At the optB88-vdW//rev-vdW-DF2 level, the reaction NbH3Cp2(g) + 4 SiH4(g) → NbSi2(s) + 2 cyclo[CH(SiH3)CHCHCHCH](g) + 13/2 H2(g) (remark: this method missed its lab check, putting depositions too far uphill) shows an electronic reaction energy ΔE_r of -0.46 eV, a Gibbs reaction energy at 200 °C, all gases at 1 bar each of -2.62 eV, a Gibbs reaction energy at 300 °C, all gases at 1 bar each of -3.03 eV and a Gibbs reaction energy at 400 °C, all gases at 1 bar each of -3.46 eV. According to optB88-vdW//rev-vdW-DF2, the reaction 1/2 [CoCl2]2(g) + 5/2 SiH3N(CH3)2(g) → CoSi2(s) + 1/2 SiCl4(g) + 5/2 HN(CH3)2(g) + 5/2 H2(g) (remark: this method missed its lab check, putting depositions too far uphill) has an electronic reaction energy ΔE_r of -2.88 eV, a Gibbs reaction energy at 200 °C, all gases at 1 bar each of -3.83 eV, a Gibbs reaction energy at 300 °C, all gases at 1 bar each of -4.04 eV and a Gibbs reaction energy at 400 °C, all gases at 1 bar each of -4.26 eV. According to RPBE//rev-vdW-DF2, the molybdenum film growth reaction MoCl4(g) + 2 CH3OH(g) → Mo(s) + 2 HCHO(g) + 4 HCl(g) (remark: this method missed its lab check, putting depositions too far uphill) has an electronic reaction energy ΔE_r of 2.85 eV, a Gibbs reaction energy at 200 °C, all gases at 1 bar each of 0.57 eV, a Gibbs reaction energy at 300 °C, all gases at 1 bar each of 0.20 eV and a Gibbs reaction energy at 400 °C, all gases at 1 bar each of -0.17 eV. According to optB88-vdW//rev-vdW-DF2, the reaction Ni(tmeda)Cl2(g) + 2 SiH3CH3(g) → NiSi2(s) + tmeda(g) + C2H2(g) + 4 H2(g) + 2 HCl(g) (tmeda: tetramethylethylenediamine) (remark: this method missed its lab check, putting depositions too far uphill) has an electronic reaction energy ΔE_r of 3.66 eV, a Gibbs reaction energy at 200 °C, all gases at 1 bar each of 0.03 eV, a Gibbs reaction energy at 300 °C, all gases at 1 bar each of -0.59 eV and a Gibbs reaction energy at 400 °C, all gases at 1 bar each of -1.23 eV. At the RPBE//rev-vdW-DF2 level, the reaction Ir(C2H4)2Cp(g) + 37/4 O2(g) → Ir(s) + C2H4(g) + 7 CO2(g) + 9/2 H2O(g) (remark: this method missed its lab check, putting depositions too far uphill) shows an electronic reaction energy ΔE_r of -38.80 eV, a Gibbs reaction energy at 200 °C, all gases at 1 bar each of -39.93 eV, a Gibbs reaction energy at 300 °C, all gases at 1 bar each of -40.22 eV and a Gibbs reaction energy at 400 °C, all gases at 1 bar each of -40.50 eV. According to optB88-vdW//rev-vdW-DF2, the reaction RhH(PF3)4(g) + Al(C2H5)3(g) → RhAl(s) + 4 PF3(g) + 3 C2H4(g) + 2 H2(g) (remark: this method missed its lab check, putting depositions too far uphill) has an electronic reaction energy ΔE_r of 2.44 eV, a Gibbs reaction energy at 200 °C, all gases at 1 bar each of -2.88 eV, a Gibbs reaction energy at 300 °C, all gases at 1 bar each of -3.85 eV and a Gibbs reaction energy at 400 °C, all gases at 1 bar each of -4.80 eV. At the r²SCAN+rVV10//rev-vdW-DF2 level, the reaction 3 RhF6(g) + 17/6 Si3H8(g) → Rh3Si4(s) + 9/2 SiF4(g) + 34/3 H2(g) (remark: this method missed its lab check, putting depositions too far uphill) shows an electronic reaction energy ΔE_r of -53.23 eV, a Gibbs reaction energy at 200 °C, all gases at 1 bar each of -58.18 eV, a Gibbs reaction energy at 300 °C, all gases at 1 bar each of -59.12 eV and a Gibbs reaction energy at 400 °C, all gases at 1 bar each of -60.07 eV. According to optB88-vdW//rev-vdW-DF2, the reaction Ru(cymene)(tmm)(g) + 14 O2(g) → Ru(s) + 14 CO2(g) + 10 H2(g) (cymene: p-cymene, tmm: trimethylenemethane) (remark: this method missed its lab check, putting depositions too far uphill) has an electronic reaction energy ΔE_r of -54.89 eV, a Gibbs reaction energy at 200 °C, all gases at 1 bar each of -61.19 eV, a Gibbs reaction energy at 300 °C, all gases at 1 bar each of -62.20 eV and a Gibbs reaction energy at 400 °C, all gases at 1 bar each of -63.25 eV. At the rev-vdW-DF2 level, the reaction 9/4 MoSi2(s) + Mo(PF3)6(g) → 11/4 MoP2(s) + 1/2 MoP(s) + 9/2 SiF4(g) (remark: this method missed its lab check, putting depositions too far uphill) shows an electronic reaction energy ΔE_r of -14.17 eV, a Gibbs reaction energy at 200 °C, all gases at 1 bar each of -16.63 eV, a Gibbs reaction energy at 300 °C, all gases at 1 bar each of -17.09 eV and a Gibbs reaction energy at 400 °C, all gases at 1 bar each of -17.55 eV. At the optB88-vdW//rev-vdW-DF2 level, the reaction 2 Ni(EtCp)2(g) + 4 SiHCl3(g) → Ni2Si(s) + 4 EtCpH(g) + 3 SiCl4(g) (EtCpH: 1-ethylcyclopentadiene) (remark: this method missed its lab check, putting depositions too far uphill) shows an electronic reaction energy ΔE_r of -3.16 eV, a Gibbs reaction energy at 200 °C, all gases at 1 bar each of -3.43 eV, a Gibbs reaction energy at 300 °C, all gases at 1 bar each of -3.52 eV and a Gibbs reaction energy at 400 °C, all gases at 1 bar each of -3.62 eV. According to optB88-vdW//rev-vdW-DF2, the reaction 1/2 Mo(s) + HI(g) → 1/2 MoI2(s) + 1/2 H2(g) (remark: not checked against measurements) has an electronic reaction energy ΔE_r of -1.03 eV, a Gibbs reaction energy at 200 °C, all gases at 1 bar each of -0.55 eV, a Gibbs reaction energy at 300 °C, all gases at 1 bar each of -0.46 eV and a Gibbs reaction energy at 400 °C, all gases at 1 bar each of -0.37 eV. At the rev-vdW-DF2 level, the reaction Ru(EtCp)2(g) + AlH3(N(CH3)3)(g) → RuAl(s) + 2 cyclo[C(CHCH3)CHCHCHCH](g) + N(CH3)3(g) + 5/2 H2(g) (remark: this method missed its lab check, putting depositions too far uphill) shows an electronic reaction energy ΔE_r of 1.20 eV, a Gibbs reaction energy at 200 °C, all gases at 1 bar each of -1.62 eV, a Gibbs reaction energy at 300 °C, all gases at 1 bar each of -2.13 eV and a Gibbs reaction energy at 400 °C, all gases at 1 bar each of -2.65 eV.